Simulation summary

[ωB97X-D3(BJ)] the reactant complex of the gas-phase oxidative addition NbCp(CO)3 + CH3OH → NbH(CH3O)Cp(CO)3, singlet: relative entropy at 298 K and 1 bar (vs. separated reactants) = -160.2 J/(mol K), net charge of the first reactant fragment from Hirshfeld population analysis = -0.21 e
[ωB97X-D3(BJ)] the reactant complex of the gas-phase oxidative addition RhCl(CO)2 + Cl2 → RhCl3(CO)2, singlet: relative entropy at 298 K and 1 bar (vs. separated reactants) = -145.3 J/(mol K), net charge of the first reactant fragment from Hirshfeld population analysis = -0.16 e
[ωB97X-D3(BJ)] the reactant complex of the gas-phase insertion IrCl3 + SiF2 → Ir(SiClF2)Cl2, triplet: relative entropy at 298 K and 1 bar (vs. separated reactants) = -166.1 J/(mol K), net charge of the first reactant fragment from Hirshfeld population analysis = -0.27 e, summed atomic spin populations Σρ_spin of the reactant 1 fragment = 1.89
[ωB97X-D3(BJ)] the product complex of the gas-phase ligand exchange Ta(N(CH3)2)5 + Al(CH3)3 → Ta(N(CH3)2)4(CH3) + Al(N(CH3)2)(CH3)2, singlet: relative entropy at 298 K and 1 bar (vs. separated reactants) = -248.9 J/(mol K), r(N–Al) for the extra bond linking the two reactants = 1.97 Å, N–Al Mayer BO (additional inter-reactant bond) = 0.60, net charge of the first reactant fragment from Hirshfeld population analysis = 0.24 e
[ωB97X-D3(BJ)] the reactant complex of the gas-phase ligand exchange MoO2I2 + Al(N(CH3)2)3 → MoO2(N(CH3)2)I + Al(N(CH3)2)2I, singlet: relative entropy at 298 K and 1 bar (vs. separated reactants) = -199.7 J/(mol K), r(O–Al) for the extra bond linking the two reactants = 1.85 Å, O–Al Mayer BO (additional inter-reactant bond) = 0.66, net charge of the first reactant fragment from Hirshfeld population analysis = -0.06 e
[ωB97X-D3(BJ)] encounter complex in the gas-phase protolytic reaction of Ir(NH2)F5 with NH3 yielding Ir(NH2)2F4 and HF, quartet state: relative entropy at 298 K and 1 bar (vs. separated reactants) = -130.0 J/(mol K), r(F–N) for the extra bond linking the two reactants = 2.11 Å, F–N Mayer BO (additional inter-reactant bond) = 0.32, net charge of the first reactant fragment from Hirshfeld population analysis = -0.49 e, summed atomic spin populations Σρ_spin of the reactant 1 fragment = 2.24
[ωB97X-D3(BJ)] reactant complex (RC) for the insertion reaction TaBr5 + SiHCl → Ta(SiHBrCl)Br4 in the gas phase, multiplicity = 1: relative entropy at 298 K and 1 bar (vs. separated reactants) = -165.3 J/(mol K), r(Ta–H) for the extra bond linking the two reactants = 1.92 Å, Ta–H Mayer BO (additional inter-reactant bond) = 0.42, net charge of the first reactant fragment from Hirshfeld population analysis = 0.07 e
[ωB97X-D3(BJ)] product complex of the gas-phase protolysis Mo((CH3)3CN)2(N(CH3)2)2 + H2O2 → Mo((CH3)3CN)2(N(CH3)2)(OOH) + HN(CH3)2, multiplicity = 1: relative entropy at 298 K and 1 bar (vs. separated reactants) = -183.1 J/(mol K), r(N–H) for the extra bond linking the two reactants = 1.63 Å, N–H Mayer BO (additional inter-reactant bond) = 0.16, net charge of the first reactant fragment from Hirshfeld population analysis = 0.19 e
[ωB97X-D3(BJ)] intermediate complex in the gas-phase protolytic reaction between Ta(NH2)Br4 and NH3 forming Ta(NH2)2Br3 and HBr, on the singlet surface, old H-N bond retained and new Ta-N bond formed, other reacting bonds absent: relative entropy at 298 K and 1 bar (vs. separated reactants) = -135.3 J/(mol K), net charge of the first reactant fragment from Hirshfeld population analysis = -0.20 e
[ωB97X-D3(BJ)] reactant complex of the gas-phase abstraction MoHCp(CO)3 + NH2 → MoCp(CO)3 + NH3, S = 1/2: relative entropy at 298 K and 1 bar (vs. separated reactants) = -103.9 J/(mol K), net charge of the first reactant fragment from Hirshfeld population analysis = -0.01 e, summed atomic spin populations Σρ_spin of the reactant 1 fragment = 0.03
[ωB97X-D3(BJ)] reactant complex of the gas-phase ligand exchange Ta((CH3)3CN)(N(CH3)2)3 + BH3 → TaH((CH3)3CN)(N(CH3)2)2 + BH2N(CH3)2, multiplicity = 1: relative entropy at 298 K and 1 bar (vs. separated reactants) = -161.1 J/(mol K), r(Ta–B) for the extra bond linking the two reactants = 2.55 Å, Ta–B Mayer BO (additional inter-reactant bond) = 0.23, r(N–B) for the extra bond linking the two reactants = 1.56 Å, N–B Mayer BO (additional inter-reactant bond) = 0.65, net charge of the first reactant fragment from Hirshfeld population analysis = 0.32 e
[ωB97X-D3(BJ)] the reactant complex of the gas-phase oxidative addition CuCp + HCl → CuHCpCl, singlet: relative entropy at 298 K and 1 bar (vs. separated reactants) = -97.4 J/(mol K), net charge of the first reactant fragment from Hirshfeld population analysis = -0.16 e
[ωB97X-D3(BJ)] the reactant complex of the gas-phase abstraction WOF4 + SiCl3 → WOF3 + SiCl3F, doublet: relative entropy at 298 K and 1 bar (vs. separated reactants) = -149.2 J/(mol K), r(W–Cl) for the extra bond linking the two reactants = 2.91 Å, W–Cl Mayer BO (additional inter-reactant bond) = 0.21, net charge of the first reactant fragment from Hirshfeld population analysis = -0.13 e, summed atomic spin populations Σρ_spin of the reactant 1 fragment = 0.02
[ωB97X-D3(BJ)] entrance-channel complex of the gas-phase RhCl3 + CH3CH2I → Rh(C2H5)Cl3I oxidative addition, multiplicity = 1 (remark: a ground state's spin is unsure): relative entropy at 298 K and 1 bar (vs. separated reactants) = -163.1 J/(mol K)
[ωB97X-D3(BJ)] an intermediate of the gas-phase ligand exchange Ir(Me-amd)(CO)2 + Si2H6 → IrH(CO)2 + CH3NC(CH3)N(CH3)SiH2SiH3, singlet, whose only reacting bonds are the old Ir-N and the new Ir-H; Me-amd: N,N'-dimethylacetamidinate: relative entropy at 298 K and 1 bar (vs. separated reactants) = -174.4 J/(mol K), r(Ir–Si) for the extra bond linking the two reactants = 2.40 Å, Ir–Si Mayer BO (additional inter-reactant bond) = 0.78, net charge of the first reactant fragment from Hirshfeld population analysis = 0.22 e
[ωB97X-D3(BJ)] encounter complex in the gas-phase protolytic reaction of Sc(CH3O)2Cl with CH3OH yielding Sc(CH3O)3 and HCl, multiplicity = 1: relative entropy at 298 K and 1 bar (vs. separated reactants) = -148.2 J/(mol K), net charge of the first reactant fragment from Hirshfeld population analysis = -0.26 e
[ωB97X-D3(BJ)] intermediate in the addition reaction CrO2Cl2 + NH3 → Cr(NH2O)(OH)Cl2 in the gas phase, singlet, whose only reacting bonds are the old H-N and the new N-O (remark: spin-contaminated): relative entropy at 298 K and 1 bar (vs. separated reactants) = -128.9 J/(mol K), r(Cl–H) for the extra bond linking the two reactants = 2.05 Å, Cl–H Mayer BO (additional inter-reactant bond) = 0.20, net charge of the first reactant fragment from Hirshfeld population analysis = -0.57 e
[ωB97X-D3(BJ)] the reactant complex of the gas-phase ligand exchange PtF6 + Al(CH3)2Cl → PtClF5 + Al(CH3)2F, triplet: relative entropy at 298 K and 1 bar (vs. separated reactants) = -143.6 J/(mol K), r(F–Al) for the extra bond linking the two reactants = 1.93 Å, F–Al Mayer BO (additional inter-reactant bond) = 0.48, net charge of the first reactant fragment from Hirshfeld population analysis = -0.19 e, summed atomic spin populations Σρ_spin of the reactant 1 fragment = 1.01
[ωB97X-D3(BJ)] intermediate formed when PtF6 undergoes gas-phase ligand exchange with SiH2I2 to yield PtF5I and SiH2FI, triplet, whose only reacting bonds are the old Pt-F and the new Si-F: relative entropy at 298 K and 1 bar (vs. separated reactants) = -135.6 J/(mol K), fluorine–iodine interatomic distance (shorter additional reactant–reactant bond) = 2.44 Å, MBO(F–I) for the shorter additional inter-reactant bond = 0.31, F–I bond length for the longer additional bond between the two reactants = 2.45 Å, Mayer bond order of the longer additional F-I bond between the two reactants = 0.30, r(F–Si) for the extra bond linking the two reactants = 2.58 Å
[ωB97X-D3(BJ)] encounter complex in the gas-phase protolytic reaction of In(CH3O)2Cl with CH3OH yielding In(CH3O)3 and HCl, multiplicity = 1: relative entropy at 298 K and 1 bar (vs. separated reactants) = -154.8 J/(mol K), net charge of the first reactant fragment from Hirshfeld population analysis = -0.20 e
[ωB97X-D3(BJ)] the reactant complex of the gas-phase abstraction BBr3 + GeH3 → BBr2 + GeH3Br, doublet: relative entropy at 298 K and 1 bar (vs. separated reactants) = -150.8 J/(mol K), r(B–Ge) for the extra bond linking the two reactants = 2.28 Å, B–Ge Mayer BO (additional inter-reactant bond) = 0.57, net charge of the first reactant fragment from Hirshfeld population analysis = -0.16 e, summed atomic spin populations Σρ_spin of the reactant 1 fragment = 0.61
[ωB97X-D3(BJ)] post-reaction complex of the gas-phase protolysis RhF6 + (CH3)3CNH2 → Rh((CH3)3CNH)F5 + HF, quartet state: relative entropy at 298 K and 1 bar (vs. separated reactants) = -135.1 J/(mol K), net charge of the first reactant fragment from Hirshfeld population analysis = -0.46 e, summed atomic spin populations Σρ_spin of the reactant 1 fragment = 2.04
[ωB97X-D3(BJ)] product complex of the vapor-phase ligand redistribution TaH(CH3O)4 + SiH4 → TaH2(CH3O)3 + SiH3OCH3, multiplicity = 1: relative entropy at 298 K and 1 bar (vs. separated reactants) = -154.7 J/(mol K), r(Ta–Si) for the extra bond linking the two reactants = 3.25 Å, Ta–Si Mayer BO (additional inter-reactant bond) = 0.14, net charge of the first reactant fragment from Hirshfeld population analysis = 0.05 e
[ωB97X-D3(BJ)] product complex of the vapor-phase ligand redistribution TiF4 + Ga(CH3)3 → Ti(CH3)F3 + Ga(CH3)2F, multiplicity = 1: relative entropy at 298 K and 1 bar (vs. separated reactants) = -149.1 J/(mol K), r(F–Ga) for the extra bond linking the two reactants = 1.99 Å, F–Ga Mayer BO (additional inter-reactant bond) = 0.38, net charge of the first reactant fragment from Hirshfeld population analysis = -0.25 e
[ωB97X-D3(BJ)] reactant complex of the gas-phase abstraction Ir(Me-amd)(CO)2 + O → Ir(CH3NC(CH3)NCH2)(CO)2 + OH, triplet; Me-amd: N,N'-dimethylacetamidinate: relative entropy at 298 K and 1 bar (vs. separated reactants) = -130.1 J/(mol K), r(Ir–O) for the extra bond linking the two reactants = 2.05 Å, Ir–O Mayer BO (additional inter-reactant bond) = 0.78, net charge of the first reactant fragment from Hirshfeld population analysis = 0.30 e, summed atomic spin populations Σρ_spin of the reactant 1 fragment = 0.84
[ωB97X-D3(BJ) (ωB97X-V for some structures)] product complex of the vapor-phase ligand redistribution MoH2(O)Cl2 + AlH3 → MoH3(O)Cl + AlH2Cl, multiplicity = 1: relative entropy at 298 K and 1 bar (vs. separated reactants) = -148.7 J/(mol K)
[ωB97X-D3(BJ)] the reactant complex of the gas-phase protolysis YCp3 + HCOOH → Y(HCOO)Cp2 + CpH, singlet: relative entropy at 298 K and 1 bar (vs. separated reactants) = -157.1 J/(mol K), net charge of the first reactant fragment from Hirshfeld population analysis = -0.18 e
[ωB97X-D3(BJ)] product complex of the vapor-phase ligand redistribution In(C2H5)(CH3)2 + Zn(C2H5)2 → In(C2H5)2(CH3) + Zn(C2H5)(CH3), multiplicity = 1: relative entropy at 298 K and 1 bar (vs. separated reactants) = -192.1 J/(mol K), net charge of the first reactant fragment from Hirshfeld population analysis = -0.07 e
[ωB97X-D3(BJ)] pre-reaction complex of the gas-phase ligand exchange HfCl4 + In(CH3)3 → Hf(CH3)Cl3 + In(CH3)2Cl, multiplicity = 1: relative entropy at 298 K and 1 bar (vs. separated reactants) = -190.7 J/(mol K), r(Hf–In) for the extra bond linking the two reactants = 2.92 Å, Hf–In Mayer BO (additional inter-reactant bond) = 0.15, r(Hf–C) for the extra bond linking the two reactants = 2.72 Å, Hf–C Mayer BO (additional inter-reactant bond) = 0.31, net charge of the first reactant fragment from Hirshfeld population analysis = -0.21 e
[ωB97X-D3(BJ)] product complex of the gas-phase ligand exchange Cu(dmap)2 + BCl3 → Cu(dmap)Cl + BCl2OCH(CH2N(CH3)2)(CH3), doublet; dmap: 1-dimethylamino-2-propoxide: relative entropy at 298 K and 1 bar (vs. separated reactants) = -188.0 J/(mol K), net charge of the first reactant fragment from Hirshfeld population analysis = 0.60 e, summed atomic spin populations Σρ_spin of the reactant 1 fragment = 0.93
[ωB97X-D3(BJ)] the reactant complex of the gas-phase ligand exchange Pt(CH3)2(cod) + Al(N(CH3)2)3 → Pt(N(CH3)2)(CH3)(cod) + Al(N(CH3)2)2(CH3), singlet; cod: 1,5-cyclooctadiene: relative entropy at 298 K and 1 bar (vs. separated reactants) = -184.8 J/(mol K), net charge of the first reactant fragment from Hirshfeld population analysis = 0.05 e
[ωB97X-D3(BJ)] product complex of the vapor-phase ligand redistribution HfI4 + GeH4 → HfHI3 + GeH3I, multiplicity = 1: relative entropy at 298 K and 1 bar (vs. separated reactants) = -117.1 J/(mol K), net charge of the first reactant fragment from Hirshfeld population analysis = -0.03 e